Computed values

Crystal & Symmetry & Case & Method & Remark & Result \\
\hline
amorphous In-Ga-Zn-O (In:Ga:Zn = 10:1:1) & - & O atom (bonded to 4 In; 3.75 Å from the defect) at an O vacancy (charge +2; the missing O was bonded to 4 In; nearest metals In at 2.3 Å, In at 2.4 Å, In at 2.4 Å, In at 2.8 Å and In at 3.4 Å) & r²SCAN & such values missed their lab check; a learned potential made the glass & electric quadrupole coupling constant C_Q of the O-17 nucleus 2.28 MHz; asymmetry parameter η of the electric field gradient tensor 0.23 \\
amorphous SiO₂ with a surface OH density of 4.1 nm⁻² & - & etch step (*O)SiF3 + H2(g) → *OH + SiHF3(g) (H2 breaking the last Si-O back bond; once the site has reacted with 2 HF), Si site, reactant r(Si-F) = 1.56, 1.57, 1.57 Å and r(Si-O) = 1.60 Å, rupture of the 1.60 Å bond, A_cell = 1.45 nm² & HSE06-D3(BJ)//r2SCAN+rVV10 with a CCSD(T) cluster correction & not checked against measurements; one patch of a glass that a learned potential made; one site of one small amorphous model; the surface is metastable, as it has a lower form & energy of adsorption before reaction (negative = favourable) -0.09 eV; E(separated products) − E(separated reactants) 1.31 eV; adsorbed product complex energy with respect to the isolated reactants 0.89 eV \\
cubic Y2O3 & Ia-3 & F on O's site, charge 0, spin 1/2, about C1 symmetry, nucleus: O with 4 Y at 2.22 to 2.29 Å, 2.22 Å from the atom with the most spin & r2SCAN on HSE06 geometries & this charge is never the stable one; in a test radical the isotropic part was over 25% off the all-electron value & ¹⁷O hyperfine coupling (A_xx + A_yy + A_zz)/3 -14.6 MHz; A_dip(¹⁷O) (A∥ = A_iso + 2A_dip) -3.21 MHz \\
bare Ru(0001) & - & reaction EtSH → C2H5S* + H* (EtSH = ethanethiol), 1.01 nm² cell, gas at 10 Pa & transition-state theory on r2SCAN+rVV10 & this method missed its lab check on sticking probabilities & log₁₀ of the Arrhenius prefactor for the surface reaction starting from the adsorbed state, in s⁻¹, at 250 °C 12.5; common logarithm of the forward reaction rate coefficient (per second, from the adsorbed state) at 250 °C 11.1 \\
2×1-reconstructed clean Si(001) & - & reaction Si2H6(g) → SiH3* + SiH3* (dissociative adsorption; the two halves go to the two atoms of one dimer) at whichever two nearby dimer atoms give the lowest path (bare Si and bare Si), A = 2.36 nm² per surface cell & transition-state theory on HSE06-D3(BJ)//r2SCAN+rVV10 & r2SCAN+rVV10 missed its lab check on barriers; a lower path may exist & log₁₀ of the first-order rate constant for reaction from the adsorbed state, in s⁻¹, at 800 °C 9.1; log₁₀ of the first-order rate constant for reaction from the adsorbed state, in s⁻¹, at 1000 °C 9.6 \\
amorphous In-Ga-Zn oxide (In:Ga:Zn = 3:2:1) & - & O atom (bonded to 3 In; 2.91 Å from the defect) at an O vacancy (charge +2; the missing O was bonded to 2 In and 1 Ga; nearest metals In at 2.2 Å, Ga at 2.3 Å, In at 2.6 Å, In at 3.0 Å and Ga at 3.4 Å) & r²SCAN & not checked against measurements; a learned potential made the glass; without the cell's charged background, about 0.2 eV higher per unit of positive charge; with the core hole its sign may differ & initial-state O 1s binding energy relative to the average for oxygen in the defect-free film -0.19 eV; initial-state O 1s core-level binding energy shift relative to the same atom in the defect-free structure 0.34 eV \\
cyclo[CH₂CH₂CHCHCH]/Mo₃Si(110) adsorption system (Si-terminated surface) & - & - & rev-vdW-DF2 & this method missed its lab check & formation energy w.r.t. CH₄(g) + H₂(g) 4.31 eV \\
BC/Mo(110) & - & - & RPBE//rev-vdW-DF2 & the same calculation in rev-vdW-DF2 missed its lab check & formation energy referenced to gas-phase BH₃, CH₄ and H₂ -0.01 eV \\